Calculated properties

Within PET-OMAD-S (machine-learned potential), SrLaAgS₃ [C2/m] is found to have an elastic Debye temperature θD of 243.2 K.
Within DFT-PBEsol, MnHgSeTe [Cm] is found to have an elastic Debye temperature θD of 144.9 K.
Within DFT-PBEsol, Sc4PN3 [Pm-3m] is found to have an elastic Debye temperature θD of 769.2 K.
Within HISS, Cd2HgZnTe4 [P3m1] is found to have an elastic Debye temperature θD of 174.9 K.
Within DFT-r2SCAN, Mg6Se2TeS3 [P1] is found to have an elastic Debye temperature θD of 288.7 K.
Within DFT-PBEsol, AgSbTe [C2/m] is found to have an elastic Debye temperature θD of 154.2 K.
Within DFT (LDA), Sc₃AlSi₂ [Immm] is found to have an elastic Debye temperature θD of 564.6 K.
Within DFT-PBEsol, MgCdSnS₃ [P3m1] is found to have an elastic Debye temperature θD of 321.9 K.
Within DFT-PBEsol, NiP2 [Pnnm] is found to have an elastic Debye temperature θD of 581.2 K.
In₃AlAs₂P₂ [Fmm2] was studied in PET-OMAD-S (machine-learned potential), where its elastic Debye temperature θD equals 278.3 K.
In₂AlAs₂Sb [Cm] was studied in PET-OMat-S (machine-learned potential), where its elastic Debye temperature θD equals 244.9 K.
Within DFT-PBEsol, ZrV₃C₂N₂ [Pmmm] is found to have an elastic Debye temperature θD of 836.8 K.
Within DFT-PBEsol, MoPd₃ [P6₃/mmc] is found to have an elastic Debye temperature θD of 384.8 K.
Within DFT-r2SCAN, K3RbIn2Sb2 [Pm] is found to have an elastic Debye temperature θD of 154.5 K.
Within DFT-HSE06, SrMgPO₄F [C2/c] is found to have an elastic Debye temperature θD of 506.2 K.
Sc₃CuGa₂AlGe₂ [Amm2] was studied in DFT-PBEsol, where its elastic Debye temperature θD equals 406.4 K.
Within DFT-PBEsol, Ca₂ZnO₃ [Cc] is found to have an elastic Debye temperature θD of 308.3 K.
Ga₆N₂P₂SbAs [P1] was studied in PET-MAD-S 1.6 (machine-learned potential), where its elastic Debye temperature θD equals 393.7 K.
NbRhAl₂ [P4/mmm] was studied in DFT-PBEsol, where its elastic Debye temperature θD equals 479.4 K.
Within DFT-PBEsol, AgCdI₃ [C2/m] is found to have an elastic Debye temperature θD of 101.4 K.
Within MACE-MPA-0 (machine-learned potential), BaLaZn₂In₂ [P3̄m1] is found to have an elastic Debye temperature θD of 204.0 K.
Within DFT-PBEsol, Ga₂ZnGeO₆ [R3] is found to have an elastic Debye temperature θD of 557.6 K.
Within DFT-PBEsol, Ba₃Lu₂S₆ [I4/mmm] is found to have an elastic Debye temperature θD of 223.1 K.
Within DFT-PBEsol, Mg3Cd3Se2Te4 [P3m1] is found to have an elastic Debye temperature θD of 177.0 K.
Within DFT-PBEsol, TaWMo2P4 [Fmm2] is found to have an elastic Debye temperature θD of 518.1 K.
InAlB₂P₄ [Pm] was studied in PET-OMat-S (machine-learned potential), where its elastic Debye temperature θD equals 515.0 K.
Ga₃Al₂AsBi₄ [Imm2] was studied in DFT-PBEsol, where its elastic Debye temperature θD equals 201.4 K.
Within HISS, LiFeBr₄ [I4̄] is found to have an elastic Debye temperature θD of 92.43 K.
Within PET-OMAD-S (machine-learned potential), quartz (SiO₂) [P3₂21] is found to have an elastic Debye temperature θD of 551.1 K. When it is measured, the Debye temperature is 586 K (quartz, single crystal).
HfAlC₂ [P4/mmm] was studied in DFT-PBEsol, where its elastic Debye temperature θD equals 543.2 K.
Within DFT-HSE06, ScRhGa [P6̄m2] is found to have an elastic Debye temperature θD of 311.0 K.
Cd₂Si₂AsSb₃ [C2] was studied in DFT-PBEsol, where its elastic Debye temperature θD equals 239.7 K.